[DD-PBE0 on HSE06 geometries] cassiterite (tin(IV) oxide), H(i)–V(Sn) center, charge -2, spin 1/2, about C1 symmetry, nucleus: Sn with 6 O at 2.05 to 2.08 Å, 4.0 Å from the atom with the most spin (remark: the isotropic part lacks core polarization): isotropic ¹¹⁹Sn hyperfine coupling constant A_iso = 18.8 MHz, anisotropic ¹¹⁹Sn hyperfine coupling constant b (A∥ = a + 2b) = -0.34 MHz